## CH3C(CH3)NC(CH3)N/Cu(111) adsorption system
r2SCAN+rVV10//rev-vdW-DF2 results
remark: the same calculation in rev-vdW-DF2 missed its lab check
formation energy (against CH4(g), NH3(g) and H2(g)): 5.65 eV

## amorphous In-Zn oxide (In:Zn = 1:5), O atom (bonded to 4 Zn; 3.91 Å from the defect) at interstitial H (charge +1; as a hydroxyl; nearest metals Zn at 2.5 Å, Zn at 2.5 Å, Zn at 2.5 Å, Zn at 2.6 Å and Zn at 2.7 Å)
LAK on r2SCAN geometries results
remark: such values missed their lab check; a learned potential made the glass; the sign means little, as η is near 1
quadrupole coupling C_Q of ¹⁷O: -1.61 MHz

## gas-phase dissociative ionization e⁻ + ZrCl4(thf) → ZrCl3(thf) + Cl⁺ + 2 e⁻, thf: tetrahydrofuran
r2SCAN-D4//ωB97X-D3(BJ) results
remark: not checked against measurements
thermochemical threshold energy at 0 K: 17.83 eV

## Ir(CH2CHCH2)3* -> Ir(CH2CHCH2)2(CH2CHCH)* + H* on IrSi(011) with Si termination, in the b < a < c setting
rev-vdW-DF2 results
remark: this method puts whole depositions too far uphill
reaction energy (each species adsorbed separately): -0.99 eV

## gaseous SnFBr3⁺, doublet, cation of: tribromofluorotin
ωB97X-D3(BJ) results
lowest Hirshfeld spin population on one Br atom: -0.01
highest Hirshfeld spin population on one Br atom: 0.50

## wurtzite CdS [P63mc], C_i
r2SCAN+rVV10 with HSE06 band edges results
remark: a lower state may be missing; an unsure finite-size correction; a charge may not be stable
transition level above valence band (+3/+2): 0.48 eV
transition level below conduction band (+3/+2): 1.75 eV

## bare W(110), reaction HfCp(NMe2)3 → C11H22HfN3* + H* (by C-H scission; HfCp(NMe2)3 = (cyclopentadienyl)tris(dimethylamido)hafnium) at a full inhibitor layer of CF3COOH (bound by CF3COOH → C2OF3* + O* + ½ H2; 3.4 per nm²), less one molecule per cell,, 1.48 nm² cell
r2SCAN+rVV10 results
remark: not checked against measurements; a product has no bond to the surface, and might desorb
reaction energy (from the separated reactants to the adsorbed products): -1.84 eV

## reaction Ru(acac)2(CO)2(g) + 6 NH3(g) → Ru(s) + 6 HCN(g) + 6 CO(g) + 13 H2(g), acac: acetylacetonate
ωB97M(2) with measured sublimation enthalpies results
remark: the same calculation in ωB97M-V missed its lab check
reaction enthalpy at 298 K: 16.26 eV